Computed values

When HfMo₂Fe₉ (#166) is calculated with r²SCAN + SOC, the magnetocrystalline anisotropy constant is -0.52 MJ/m³ and the MAE is -0.057 meV per magnetic atom.

When Fe14GaSi (P4/mmm) is calculated with r²SCAN + SOC, the magnetocrystalline anisotropy constant is -1.08 MJ/m³ and the MAE is -0.092 meV per magnetic atom.

We ran r²SCAN + SOC on LaCo₄B (#191) and found that its magnetocrystalline anisotropy constant is -1.33 MJ/m³ and its MAE is -0.16 meV per magnetic atom. As measured, LaCo4B (phase not stated) has a magnetic anisotropy constant of 0.65 MJ/m³ (6 K, K1).

When Y₂Ni₅Pt₅ (#47) is calculated with r²SCAN + SOC, the magnetocrystalline anisotropy constant is 0.034 MJ/m³ and the MAE is 0.0081 meV per magnetic atom.